Within DFT-r2SCAN, Pb$_2$HoAl$_3$O$_8$ in Pn$\bar{3}$m is found to have a B$_0$ of 110 GPa.